Zn-substituted SrTiO₃ perovskite (1 Zn replacing Ti, 1 O vacancy, 4-f.u. cell) (energetically preferred among the configurations studied, no residual stress, space group No. 8 (Cm), a ≤ b ≤ c (pseudocubic), monodomain at 0 K with strain held fixed) was studied in GGA-PBEsol (remark: the same calculation in r2SCAN+rVV10 missed its lab check; the cell is polar, so this may be a frozen ferroelectric's response; omits the quantum motion that keeps real SrTiO3 non-polar), where its b-axis relative permittivity between −1 and +1 MV/cm equals 113, its induced polarization ΔP along b at E = 1 MV/cm equals 9.92 μC cm⁻² and its dielectric energy density at an applied field of 1 MV/cm in the b direction equals 4.47 J/cm³.